Relaxed structures from a DFT study of a regular Hf-O bond near the interface of HfO2 on GaAs(110)

They can include metastable forms and reference structures, such as a clean host or a free molecule. Learned potentials proposed many of the starting structures, and made any amorphous part.

A reaction's end (As48Ga48H6Hf39O78), relaxed in r2SCAN:
219
Lattice="11.3358 0 0 0 12.0234 0 -0.0142 0.5917 27.5038" pbc="T T T"
Ga 8.208 2.273 0.109
As 1.248 0.114 0.308
As 6.895 4.375 0.288
Ga 2.829 2.055 0.438
As 1.315 4.044 0.43
Ga 8.693 10.382 0.484
Ga 8.499 6.167 0.628
Ga 2.658 10.162 0.584
As 1.293 8.086 0.725
As 7.337 8.325 0.651
Ga 2.622 6.029 0.801
Ga 5.843 0.191 2.201
As 9.811 2.181 2.198
Ga 0.014 0.234 2.405
As 4.294 2.123 2.419
Ga 5.656 4.177 2.415
As 4.309 10.246 2.378
Ga 11.304 4.09 2.459
As 4.316 6.21 2.502
Ga 5.696 8.243 2.502
As 9.945 6.144 2.562
As 9.958 10.256 2.557
Ga 11.249 8.204 2.7
Ga 8.51 2.16 4.305
As 1.428 0.215 4.428
As 7.075 0.173 4.352
Ga 2.914 2.163 4.446
As 1.46 4.156 4.409
As 7.074 4.15 4.422
Ga 2.864 10.242 4.406
Ga 2.852 6.19 4.485
Ga 8.467 6.158 4.505
As 7.099 8.199 4.496
Ga 8.492 10.225 4.505
As 1.462 8.211 4.556
As 9.922 2.183 6.338
Ga 5.683 0.175 6.374
Ga 0.022 4.176 6.396
Ga 5.677 4.171 6.446
As 4.248 10.21 6.432
Ga 0.014 0.191 6.452
As 4.268 2.169 6.477
As 4.274 6.185 6.482
As 9.931 6.181 6.465
Ga 0.009 8.195 6.53
Ga 5.667 8.207 6.476
As 9.94 10.202 6.488
Ga 8.507 2.183 8.352
As 1.45 4.188 8.383
Ga 2.827 10.213 8.446
As 7.107 12.185 8.367
Ga 2.838 2.166 8.473
As 7.084 4.179 8.45
Ga 2.859 6.191 8.49
Ga 8.502 6.187 8.46
As 1.439 8.184 8.512
As 7.089 8.204 8.472
Ga 8.536 10.189 8.5
As 1.402 12.205 8.489
As 9.966 2.201 10.331
Ga 5.665 12.189 10.343
Ga 0.053 4.196 10.366
Ga 5.622 4.175 10.441
As 4.231 2.154 10.486
As 4.255 6.206 10.51
As 9.923 6.173 10.453
Ga 0.044 8.143 10.531
Ga 5.639 8.236 10.453
As 4.19 10.217 10.468
As 9.987 10.16 10.511
Ga 0.013 12.207 10.542
Ga 8.483 2.271 12.245
As 7.264 12.181 12.209
As 1.507 4.167 12.332
As 7.021 4.19 12.439
Ga 8.369 6.216 12.354
As 7.011 8.231 12.456
Ga 8.56 10.12 12.499
Ga 2.73 10.209 12.496
Ga 2.901 2.131 12.588
Ga 2.959 6.14 12.629
As 1.446 8.114 12.568
As 1.358 12.231 12.639
Ga 5.666 12.101 13.94
Ga 11.285 4.477 14.135
As 9.994 2.318 14.198
As 9.652 6.24 14.402
Ga 11.164 8.191 14.414
As 4.148 10.228 14.413
Ga 5.682 4.159 14.524
Ga 5.629 8.238 14.507
As 4.333 2.063 14.576
Ga 11.119 12.216 14.627
As 4.272 6.177 14.729
As 9.78 10.187 14.684
H 8.936 2.381 15.279
O 1.092 5.016 15.444
O 6.488 11.675 15.598
H 6.581 8.452 15.725
O 7.016 4.132 15.962
O 0.4 8.008 16.311
O 0.085 0.714 16.511
Hf 4.377 11.922 16.621
Hf 8.326 5.619 16.728
Hf 1.587 6.252 16.778
O 8.66 7.906 17.214
O 9.097 3.836 17.285
Hf 10.246 9.07 17.336
O 6.526 6.311 17.434
Hf 7.247 11.618 17.383
O 3.087 1.182 17.473
O 5.862 1.202 17.463
O 2.741 10.747 17.482
Hf 10.4 2.33 17.632
Hf 6.934 2.869 17.623
O 2.924 4.882 17.617
O 3.279 7.502 17.567
O 8.533 1.324 17.68
O 5.386 10.514 17.785
O 9.002 10.676 17.825
O 5.115 3.787 17.887
Hf 4.65 5.94 18.015
O 0.324 5.588 18.105
Hf 1.298 12.182 18.061
O 1.083 2.469 18.197
Hf 3.217 3.013 18.369
Hf 3.715 9.289 18.471
O 8.724 5.956 18.736
O 0.107 10.412 18.674
Hf 7.424 7.582 18.931
O 10.809 0.939 19.13
O 10.609 7.953 19.07
O 5.27 7.768 19.245
H 2.381 5.885 19.368
O 7.249 11.817 19.488
Hf 9.316 11.713 19.622
O 7.173 3.23 19.66
O 10.425 3.48 19.674
Hf 10.547 5.946 19.651
H 2.49 6.537 19.727
O 2.172 9.004 19.864
O 7.685 9.299 19.861
O 1.932 0.675 19.986
O 4.354 2.142 20.041
O 2.268 3.742 20.041
O 4.927 5.254 19.995
O 4.191 10.378 20.22
Hf 0.724 2.417 20.43
Hf 0.171 9.159 20.38
Hf 6.27 10.493 20.641
O 7.265 6.849 20.836
Hf 8.785 3.41 20.938
O 8.935 1.267 20.984
Hf 5.534 3.462 20.96
O 0.624 6.406 21.104
O 10.14 10.613 21.087
Hf 3.493 0.599 21.243
O 9.407 5.3 21.237
Hf 5.273 6.813 21.282
Hf 2.264 5.177 21.556
O 3.319 7.098 21.577
O 5.425 12.113 21.615
O 10.038 8.06 21.699
Hf 3.132 9.18 21.758
O 5.31 8.851 21.888
O 0.167 1.294 22.086
O 0.901 3.709 22.104
O 7.221 4.35 22.121
O 4.103 4.283 22.239
O 1.142 8.944 22.241
O 7.54 10.867 22.33
O 2.891 1.879 22.584
Hf 8.187 6.279 22.592
O 3.062 11.076 22.579
O 5.936 2.326 22.704
Hf 9.2 9.592 22.753
Hf 9.674 0.909 22.877
O 9.331 3.005 22.864
Hf 0.204 7.263 23.078
O 5.895 6.514 23.193
O 1.778 5.893 23.389
O 7.75 8.284 23.359
Hf 6.266 12.282 23.405
O 9.997 6.065 23.632
Hf 0.952 2.429 23.746
O 10.04 11.156 23.807
Hf 5.812 8.666 23.927
Hf 4.228 3.05 23.957
Hf 7.6 3.195 24.01
O 3.542 8.863 23.962
O 7.915 1.148 24.053
O 10.256 8.615 24.199
O 5.56 10.617 24.321
O 4.595 0.965 24.487
O 7.819 5.33 24.492
O 10.723 1.46 24.62
Hf 3.422 11.388 24.569
O 1.729 12.451 24.676
O 2.433 3.223 24.84
O 4.013 5.054 24.783
O 0.187 4.225 24.893
O 5.922 3.537 25.019
Hf 5.823 5.691 25.206
O 0.891 7.287 25.181
Hf 2.039 5.261 25.29
O 0.967 9.885 25.34
Hf 9.823 5.091 25.388
Hf 11.313 11.681 25.407
O 5.681 7.629 25.572
Hf 2.559 8.549 25.682
O 8.819 3.375 25.791
Hf 10.736 8.583 26.099
O 3.425 10.326 26.33
O 3.119 6.774 26.429
O 9.742 6.79 26.575
O 10.015 10.442 26.61
H 3.877 2.628 26.795
H 6.418 8.892 26.962
As 7.032 0.709 27.5

A reaction's end (As48Ga48H6Hf39O78), relaxed in r2SCAN:
219
Lattice="11.3358 0 0 0 12.0234 0 -0.0142 0.5917 27.5038" pbc="T T T"
Ga 8.212 2.285 0.102
As 1.253 0.132 0.3
As 6.905 4.387 0.302
Ga 2.836 2.074 0.44
As 1.326 4.063 0.439
Ga 8.696 10.396 0.493
Ga 8.506 6.182 0.644
Ga 2.663 10.18 0.571
As 1.296 8.106 0.722
As 7.343 8.337 0.662
Ga 2.628 6.051 0.805
Ga 5.85 0.202 2.204
As 9.821 2.192 2.2
Ga 0.027 0.247 2.406
As 4.302 2.133 2.423
Ga 5.663 4.187 2.428
As 4.315 10.257 2.371
Ga 11.317 4.1 2.469
As 4.323 6.222 2.512
Ga 5.704 8.254 2.513
As 9.96 6.155 2.571
As 9.968 10.269 2.563
Ga 11.261 8.217 2.705
Ga 8.525 2.17 4.313
As 1.44 0.223 4.433
As 7.088 0.182 4.354
As 1.472 4.163 4.423
As 7.087 4.16 4.432
Ga 2.878 10.251 4.408
Ga 2.927 2.17 4.455
Ga 2.865 6.197 4.504
Ga 8.481 6.167 4.513
As 7.111 8.208 4.507
Ga 8.506 10.233 4.514
As 1.477 8.22 4.561
Ga 5.702 0.182 6.379
As 9.937 2.189 6.351
Ga 0.04 4.182 6.416
As 4.266 10.216 6.435
Ga 0.029 0.196 6.461
As 4.285 2.174 6.484
Ga 5.694 4.176 6.459
As 4.289 6.189 6.507
As 9.947 6.186 6.471
Ga 0.026 8.199 6.537
Ga 5.683 8.211 6.492
As 9.954 10.205 6.498
Ga 8.53 2.189 8.373
As 1.471 4.189 8.407
As 7.13 12.189 8.372
As 1.42 0.183 8.496
Ga 2.857 2.166 8.483
As 7.1 4.183 8.464
Ga 2.88 6.191 8.528
Ga 8.523 6.189 8.467
As 1.462 8.184 8.517
As 7.105 8.203 8.49
Ga 2.846 10.214 8.452
Ga 8.555 10.188 8.515
Ga 5.681 12.185 10.341
As 9.992 2.207 10.357
Ga 0.087 4.203 10.402
As 4.248 2.15 10.497
Ga 5.636 4.174 10.456
As 9.951 6.173 10.452
Ga 0.077 8.138 10.539
Ga 5.658 8.228 10.478
As 4.212 10.213 10.473
As 10.017 10.155 10.52
As 4.267 6.202 10.569
Ga 0.035 12.207 10.553
As 7.29 12.165 12.194
Ga 8.486 2.263 12.258
As 1.536 4.17 12.387
As 7.039 4.192 12.443
Ga 8.412 6.201 12.357
As 7.048 8.217 12.47
Ga 8.589 10.108 12.506
Ga 2.76 10.206 12.505
Ga 2.925 2.13 12.607
As 1.476 8.113 12.584
As 1.382 12.225 12.65
Ga 2.987 6.149 12.725
Ga 5.702 12.097 13.93
As 9.989 2.277 14.22
Ga 11.299 4.419 14.188
As 9.675 6.202 14.397
Ga 11.183 8.149 14.413
As 4.182 10.224 14.418
Ga 5.704 8.261 14.541
As 4.386 2.064 14.567
Ga 5.771 4.162 14.572
Ga 11.13 12.18 14.622
As 9.803 10.149 14.696
As 4.359 6.2 14.836
H 8.94 2.344 15.314
O 1.087 4.735 15.591
O 6.545 11.673 15.57
H 6.639 8.518 15.767
O 7.102 4.052 15.943
O 0.405 7.949 16.3
O 0.087 0.685 16.516
Hf 4.372 11.967 16.591
Hf 8.534 5.566 16.857
Hf 1.186 6.061 16.946
O 8.677 7.845 17.287
Hf 10.243 9.021 17.346
O 3.06 1.198 17.441
O 6.588 6.186 17.416
Hf 7.233 11.552 17.37
O 5.861 1.149 17.464
O 8.939 3.659 17.46
O 10.644 5.606 17.483
O 2.748 10.762 17.48
Hf 10.392 2.272 17.607
Hf 6.934 2.84 17.608
O 2.851 4.886 17.637
O 8.562 1.192 17.713
O 5.37 10.502 17.737
O 5.081 3.764 17.8
O 8.962 10.578 17.844
Hf 4.67 5.847 17.904
O 2.92 7.446 17.873
Hf 1.305 12.171 18.064
O 1.064 2.504 18.183
Hf 3.166 3.029 18.355
Hf 3.774 9.375 18.517
H 2.475 7.293 18.731
O 0.059 10.438 18.677
H 1.122 5.879 18.924
O 8.609 5.922 18.915
Hf 7.341 7.52 18.934
O 10.829 0.972 19.141
O 5.2 7.738 19.056
O 10.717 7.91 19.058
O 7.243 11.773 19.502
Hf 10.559 5.875 19.568
Hf 9.314 11.735 19.565
O 7.146 3.201 19.663
O 10.475 3.564 19.69
O 4.961 5.22 19.901
O 2.148 9.133 19.879
O 7.628 9.236 19.887
O 1.94 0.689 19.974
O 4.345 2.142 20.008
O 2.264 3.731 20.067
O 4.233 10.384 20.21
Hf 0.716 2.42 20.443
Hf 0.14 9.182 20.394
Hf 6.311 10.476 20.694
O 8.947 1.307 20.943
Hf 5.525 3.453 20.919
Hf 8.78 3.466 20.909
O 7.128 6.855 20.872
O 0.563 6.394 21.146
O 10.094 10.641 21.075
Hf 3.493 0.63 21.243
O 9.411 5.363 21.224
Hf 5.173 6.672 21.343
O 3.218 7.076 21.341
Hf 2.172 5.198 21.533
O 5.414 12.129 21.623
O 10.02 8.103 21.702
Hf 3.111 9.175 21.748
O 5.243 8.768 21.866
O 0.171 1.292 22.095
O 0.856 3.713 22.119
O 7.216 4.374 22.102
O 4.149 4.428 22.194
O 1.127 8.941 22.244
O 7.524 10.886 22.363
O 2.906 1.943 22.553
Hf 8.161 6.304 22.567
O 3.047 11.085 22.559
O 5.904 2.36 22.695
Hf 9.654 0.929 22.84
O 9.316 3.027 22.829
Hf 9.18 9.609 22.762
Hf 0.177 7.27 23.076
O 5.833 6.511 23.239
O 7.713 8.298 23.338
O 1.791 5.923 23.385
Hf 6.231 12.314 23.415
O 9.97 6.087 23.634
Hf 0.922 2.45 23.76
O 10.028 11.182 23.794
Hf 4.219 3.115 23.927
Hf 5.771 8.657 23.91
O 3.507 8.805 23.929
O 7.897 1.179 24.025
Hf 7.589 3.225 23.989
O 10.225 8.633 24.21
O 5.497 10.625 24.273
O 4.563 1.003 24.482
O 7.796 5.36 24.482
O 10.687 1.484 24.613
Hf 3.392 11.427 24.553
O 1.699 12.488 24.649
O 2.422 3.249 24.821
O 4.002 5.072 24.798
O 0.171 4.254 24.9
O 5.911 3.558 25.005
Hf 5.813 5.709 25.238
O 0.872 7.301 25.182
Hf 2.025 5.283 25.293
O 0.952 9.908 25.328
Hf 9.799 5.121 25.385
Hf 11.285 11.703 25.392
O 5.679 7.657 25.582
Hf 2.541 8.564 25.669
O 8.8 3.399 25.774
Hf 10.725 8.604 26.102
O 3.412 10.345 26.298
O 3.11 6.797 26.428
O 9.735 6.81 26.582
O 10.007 10.467 26.607
H 3.877 2.652 26.792
H 6.428 8.892 26.969
As 7.037 0.72 27.5

A reaction's end (As48Ga48H6Hf39O78), relaxed in r2SCAN:
219
Lattice="11.3358 0 0 0 12.0234 0 -0.0142 0.5917 27.5038" pbc="T T T"
As 7.049 0.116 -0.002
Ga 8.209 2.272 0.113
As 1.252 0.111 0.304
As 6.896 4.375 0.289
Ga 2.835 2.053 0.437
As 1.323 4.042 0.434
Ga 8.693 10.379 0.489
Ga 8.499 6.166 0.632
Ga 2.658 10.156 0.578
As 1.293 8.082 0.721
As 7.338 8.324 0.652
Ga 2.627 6.029 0.803
Ga 5.848 0.191 2.201
As 9.817 2.181 2.197
Ga 0.022 0.235 2.404
As 4.301 2.123 2.417
Ga 5.662 4.178 2.417
As 4.312 10.246 2.372
Ga 11.31 4.091 2.461
As 4.321 6.211 2.504
Ga 5.7 8.244 2.504
As 9.951 6.144 2.562
As 9.965 10.257 2.557
Ga 11.255 8.204 2.7
Ga 8.519 2.163 4.306
As 1.436 0.218 4.427
As 7.084 0.175 4.351
Ga 2.922 2.166 4.446
As 1.468 4.159 4.41
As 7.083 4.153 4.422
Ga 2.872 10.245 4.403
Ga 2.861 6.193 4.49
Ga 8.477 6.16 4.506
As 7.109 8.202 4.494
Ga 8.502 10.228 4.507
As 1.471 8.214 4.553
As 9.933 2.189 6.339
Ga 5.696 0.181 6.373
Ga 0.034 4.182 6.399
Ga 5.688 4.176 6.446
As 4.262 10.215 6.426
Ga 0.025 0.196 6.453
As 4.28 2.174 6.474
As 4.287 6.191 6.486
As 9.942 6.186 6.465
Ga 0.022 8.2 6.53
Ga 5.68 8.212 6.475
As 9.951 10.207 6.488
Ga 8.521 2.191 8.356
As 1.471 4.198 8.38
As 7.095 4.187 8.45
Ga 2.845 10.221 8.443
As 7.121 12.193 8.366
As 1.419 0.187 8.485
Ga 2.851 2.172 8.47
Ga 2.878 6.201 8.5
Ga 8.515 6.194 8.461
As 1.457 8.192 8.509
As 7.102 8.211 8.471
Ga 8.551 10.197 8.502
As 10.001 2.215 10.322
Ga 5.681 12.201 10.345
Ga 0.08 4.213 10.365
Ga 5.63 4.184 10.439
As 9.943 6.183 10.449
As 4.241 2.162 10.485
As 4.266 6.218 10.532
Ga 0.066 8.153 10.528
Ga 5.651 8.244 10.451
As 4.204 10.226 10.467
As 10.008 10.17 10.507
Ga 0.036 12.215 10.54
Ga 8.533 2.294 12.239
As 7.305 12.213 12.193
As 1.531 4.183 12.336
Ga 8.387 6.22 12.345
As 7.048 4.192 12.42
As 7.041 8.244 12.441
Ga 8.577 10.142 12.492
Ga 2.741 10.213 12.498
Ga 2.912 2.14 12.588
As 1.439 8.121 12.58
As 1.369 12.237 12.645
Ga 2.982 6.157 12.674
Ga 5.713 12.162 13.924
Ga -0.007 4.519 14.149
As 10.03 2.35 14.212
As 9.641 6.23 14.41
Ga 11.117 8.192 14.411
As 4.231 10.289 14.357
Ga 5.729 4.154 14.509
Ga 5.688 8.267 14.5
As 4.349 2.087 14.571
Ga 11.117 12.228 14.63
As 9.766 10.207 14.688
As 4.368 6.174 14.753
H 2.781 8.034 15.221
H 8.96 2.406 15.283
O 1.174 5.131 15.398
H 2.302 8.528 15.514
O 6.501 11.719 15.595
H 6.627 8.498 15.723
O 7.025 4.121 15.963
O 0.301 8.003 16.333
O 0.069 0.717 16.522
Hf 4.362 11.936 16.609
Hf 8.316 5.622 16.746
Hf 1.546 6.284 16.843
O 8.628 7.905 17.227
O 9.068 3.833 17.315
O 6.517 6.3 17.442
Hf 10.205 9.075 17.352
Hf 7.22 11.627 17.391
O 3.067 1.189 17.467
O 5.837 1.205 17.48
O 2.725 10.744 17.466
Hf 6.912 2.873 17.628
O 8.515 1.328 17.7
Hf 10.378 2.337 17.65
O 2.872 4.913 17.691
O 3.216 7.48 17.692
O 5.365 10.519 17.764
O 8.966 10.684 17.826
O 5.081 3.787 17.861
O 0.218 5.534 18.046
Hf 4.622 5.94 18.012
Hf 1.284 12.188 18.063
O 1.069 2.471 18.206
Hf 3.195 3.025 18.379
Hf 3.705 9.307 18.492
O 0.061 10.425 18.684
O 8.704 5.96 18.755
Hf 7.407 7.581 18.942
O 10.799 0.942 19.142
O 10.612 7.946 19.069
O 5.277 7.778 19.242
O 7.233 11.806 19.503
Hf 10.536 5.935 19.647
Hf 9.309 11.708 19.618
O 7.15 3.234 19.665
O 10.411 3.472 19.685
O 2.146 9.089 19.874
O 7.695 9.29 19.894
O 1.924 0.678 19.989
O 4.335 2.146 20.046
O 4.906 5.239 19.987
O 2.245 3.755 20.053
O 4.201 10.379 20.222
Hf 0.712 2.415 20.441
Hf 0.154 9.162 20.381
Hf 6.276 10.487 20.662
O 7.241 6.83 20.841
Hf 8.769 3.403 20.94
O 8.918 1.261 20.986
Hf 5.519 3.458 20.97
O 0.662 6.394 21.044
O 10.124 10.611 21.098
Hf 3.484 0.594 21.245
O 9.402 5.293 21.24
Hf 5.249 6.802 21.271
O 3.278 7.074 21.456
Hf 2.256 5.17 21.56
O 5.415 12.108 21.629
O 10.036 8.044 21.697
Hf 3.115 9.169 21.751
O 5.283 8.833 21.887
O 0.154 1.285 22.093
O 0.882 3.701 22.117
O 7.21 4.343 22.127
O 4.098 4.285 22.248
O 1.131 8.924 22.244
O 7.53 10.861 22.352
O 2.884 1.872 22.588
Hf 8.172 6.268 22.59
O 3.047 11.064 22.577
O 5.923 2.321 22.715
Hf 9.19 9.58 22.753
Hf 9.658 0.898 22.876
O 9.317 2.997 22.865
Hf 0.195 7.25 23.072
O 5.862 6.509 23.192
O 1.771 5.891 23.385
O 7.735 8.272 23.351
Hf 6.251 12.278 23.419
O 9.986 6.055 23.628
Hf 0.934 2.424 23.753
O 10.025 11.146 23.812
Hf 5.795 8.652 23.924
O 3.527 8.817 23.945
Hf 4.216 3.047 23.967
Hf 7.589 3.189 24.015
O 7.904 1.143 24.06
O 10.25 8.603 24.195
O 5.529 10.606 24.312
O 4.581 0.962 24.5
O 7.804 5.331 24.492
O 10.704 1.453 24.624
Hf 3.403 11.391 24.566
O 1.712 12.452 24.673
O 2.417 3.219 24.842
O 4 5.046 24.791
O 0.175 4.225 24.901
O 5.912 3.535 25.025
Hf 5.811 5.687 25.208
O 0.881 7.279 25.174
Hf 2.027 5.257 25.294
O 0.959 9.881 25.334
Hf 9.809 5.091 25.387
Hf 11.299 11.676 25.407
O 5.678 7.626 25.576
Hf 2.55 8.541 25.673
O 8.809 3.374 25.791
Hf 10.731 8.58 26.097
O 3.417 10.317 26.317
O 3.112 6.771 26.427
O 9.739 6.788 26.575
O 10.01 10.435 26.611
H 3.88 2.627 26.79
H 6.42 8.89 26.962

A reaction's end (As48Ga48H6Hf39O78), relaxed in r2SCAN:
219
Lattice="11.3358 0 0 0 12.0234 0 -0.0142 0.5917 27.5038" pbc="T T T"
Ga 8.208 2.288 0.104
As 1.238 0.124 0.305
As 6.893 4.388 0.299
Ga 2.819 2.065 0.444
As 1.306 4.058 0.446
Ga 8.682 10.394 0.482
Ga 8.495 6.183 0.64
Ga 2.644 10.171 0.584
As 1.268 8.103 0.719
As 7.327 8.335 0.661
Ga 2.603 6.053 0.807
Ga 5.832 0.189 2.199
As 9.805 2.178 2.199
Ga 0.007 0.23 2.406
As 4.283 2.12 2.424
Ga 5.644 4.175 2.42
As 4.298 10.242 2.377
Ga 11.297 4.086 2.478
As 4.302 6.208 2.507
Ga 5.686 8.239 2.511
As 9.941 6.14 2.573
As 9.946 10.254 2.558
Ga 11.239 8.203 2.704
Ga 8.501 2.145 4.304
As 1.421 0.197 4.43
As 7.063 0.158 4.352
As 1.449 4.138 4.434
As 7.064 4.135 4.425
Ga 2.857 10.224 4.409
Ga 2.905 2.146 4.453
Ga 8.459 6.139 4.514
Ga 2.841 6.172 4.494
As 7.089 8.181 4.506
Ga 8.48 10.209 4.508
As 1.453 8.194 4.558
As 9.914 2.152 6.337
Ga 5.672 0.145 6.374
Ga 0.015 4.144 6.431
Ga 5.669 4.142 6.45
As 4.24 10.178 6.437
Ga 0.005 0.159 6.453
As 4.258 2.141 6.483
As 9.921 6.148 6.477
As 4.261 6.152 6.492
Ga -0.004 8.163 6.53
Ga 5.659 8.174 6.487
As 9.928 10.171 6.492
Ga 8.501 2.14 8.347
As 1.432 4.141 8.437
Ga 2.812 10.161 8.448
As 7.099 12.141 8.364
Ga 2.826 2.122 8.478
As 7.078 4.137 8.452
Ga 2.844 6.145 8.5
Ga 8.501 6.14 8.477
As 1.424 8.135 8.51
As 7.084 8.156 8.483
Ga 8.528 10.146 8.508
As 1.394 12.159 8.487
As 9.945 2.139 10.332
Ga 5.64 12.111 10.327
Ga 0.04 4.13 10.444
Ga 5.605 4.125 10.432
As 4.229 2.096 10.48
As 4.24 6.149 10.519
As 9.922 6.116 10.474
Ga 0.042 8.09 10.537
Ga 5.637 8.175 10.466
As 4.173 10.146 10.471
As 9.988 10.108 10.515
Ga 0.01 12.157 10.54
Ga 8.409 2.163 12.206
As 7.231 12.067 12.186
As 1.492 4.084 12.441
As 7 4.119 12.423
Ga 8.371 6.124 12.372
As 7.034 8.16 12.462
Ga 8.59 10.048 12.523
Ga 2.729 10.144 12.511
Ga 2.908 2.064 12.578
Ga 2.937 6.078 12.636
As 1.444 8.051 12.568
As 1.366 12.173 12.627
Ga 5.654 12.032 13.931
As 9.884 2.21 14.121
Ga 11.29 4.348 14.307
As 9.643 6.149 14.428
Ga 11.205 8.053 14.449
As 4.126 10.169 14.45
Ga 5.717 4.104 14.537
Ga 5.649 8.206 14.494
As 4.348 2.013 14.557
Ga 11.132 12.206 14.603
As 4.293 6.119 14.717
As 9.865 10.119 14.69
H 1.169 5.78 14.761
H 8.871 2.219 15.248
O 6.467 11.661 15.603
H 6.577 8.407 15.733
O 7.04 4.129 15.962
O 0.396 3.942 16.136
O 0.381 7.801 16.344
O 0.194 0.821 16.441
H 3.336 7.781 16.428
Hf 4.417 11.979 16.626
Hf 1.257 5.791 16.664
Hf 8.332 5.629 16.773
O 8.66 7.886 17.22
Hf 10.243 9.022 17.309
Hf 10.676 2.602 17.371
O 9.038 3.845 17.378
O 6.508 6.315 17.412
O 3.348 7.651 17.394
Hf 7.319 11.68 17.353
O 3.143 1.242 17.507
O 5.871 1.223 17.479
O 8.526 1.332 17.549
O 2.759 10.816 17.494
Hf 7.018 2.861 17.621
O 2.826 4.973 17.657
O 5.091 3.844 17.806
O 5.399 10.556 17.82
O 9.017 10.638 17.811
Hf 4.651 5.909 17.982
O 0.033 5.558 18.103
Hf 1.322 12.278 18.061
O 1.207 2.554 18.255
Hf 3.281 3.045 18.428
Hf 3.77 9.437 18.52
O 0.087 10.558 18.692
O 8.662 6.004 18.807
Hf 7.357 7.587 18.941
O 10.854 1.13 19.006
O 10.664 8.024 19.07
O 5.185 7.735 19.216
O 7.351 11.837 19.471
Hf 9.459 11.82 19.499
O 7.162 3.25 19.66
O 10.498 3.647 19.786
Hf 10.49 6.037 19.757
O 2.188 9.123 19.857
O 7.631 9.275 19.882
O 1.945 0.712 20.005
O 4.912 5.236 19.963
O 4.375 2.176 20.057
O 2.301 3.814 20.083
O 4.235 10.453 20.248
Hf 0.73 2.494 20.435
Hf 0.186 9.261 20.368
Hf 6.338 10.582 20.638
O 7.201 6.859 20.847
O 9.003 1.329 20.921
Hf 8.806 3.449 20.91
Hf 5.559 3.487 21.002
O 0.672 6.408 21.093
O 10.125 10.693 21.053
Hf 3.499 0.629 21.262
O 9.359 5.366 21.293
Hf 5.223 6.798 21.283
O 3.263 7.106 21.462
Hf 2.27 5.198 21.597
O 5.444 12.175 21.633
O 10.071 8.105 21.652
Hf 3.138 9.206 21.756
O 5.282 8.843 21.872
O 0.189 1.326 22.081
O 7.21 4.366 22.13
O 0.921 3.738 22.153
O 1.144 8.977 22.231
O 4.145 4.35 22.266
O 7.549 10.911 22.341
O 2.923 1.916 22.609
Hf 8.133 6.312 22.62
O 3.068 11.101 22.588
O 5.935 2.351 22.744
Hf 9.203 9.626 22.715
Hf 9.681 0.934 22.827
O 9.324 3.027 22.84
Hf 0.203 7.297 23.072
O 5.87 6.535 23.203
O 7.741 8.324 23.331
O 1.791 5.949 23.419
Hf 6.263 12.31 23.432
O 9.979 6.12 23.639
Hf 0.955 2.444 23.759
O 10.047 11.182 23.772
Hf 5.794 8.679 23.91
O 3.527 8.844 23.944
O 7.931 1.169 24.039
Hf 4.233 3.081 23.99
Hf 7.607 3.212 24.01
O 10.249 8.654 24.172
O 5.535 10.631 24.306
O 4.597 0.993 24.526
O 7.807 5.358 24.504
O 10.708 1.482 24.602
Hf 3.415 11.426 24.58
O 1.718 12.482 24.675
O 4.01 5.071 24.821
O 2.427 3.25 24.859
O 0.181 4.261 24.9
O 5.934 3.563 25.036
Hf 5.82 5.713 25.231
O 0.864 7.32 25.184
Hf 2.028 5.281 25.309
O 0.955 9.914 25.333
Hf 9.818 5.128 25.387
Hf 11.291 11.706 25.39
O 5.687 7.658 25.571
Hf 2.542 8.57 25.67
O 8.821 3.403 25.79
Hf 10.716 8.612 26.082
O 3.413 10.34 26.322
O 3.1 6.805 26.435
O 9.727 6.824 26.577
O 9.993 10.472 26.591
H 3.871 2.641 26.803
H 6.409 8.883 26.972
As 7.025 0.722 27.497
